First-principles data

Hf5N6Sn (space group C2/m), under biaxial strain of +2.4% in the (010) plane, other dimensions fixed by MACE-MPA-0 (machine-learned potential) => energy difference ΔE with respect to the unstrained lattice 15.03 meV per atom, average in-plane stress (tensile positive) 8.041 GPa
ordered Si0.5Ge0.5 (space group Pmma), biaxial ε∥ = -1%, (100) plane by GGA-PBE => energy difference ΔE with respect to the unstrained lattice 2.465 meV per atom, average in-plane stress (tensile positive) -1.786 GPa
ordered Sn0.5Si0.5O2 (space group Cmmm), -1% uniaxial deformation along [001] by GGA-PBEsol => energy difference ΔE with respect to the unstrained lattice 1.224 meV per atom, uniaxial stress (+ tensile, − compressive) -3.840 GPa
Cs2O3Pb (space group Cmc21), +2% axial strain along [001] at fixed cross-section by GGA-PBE => energy difference ΔE with respect to the unstrained lattice 2.226 meV per atom, uniaxial stress (+ tensile, − compressive) 1.627 GPa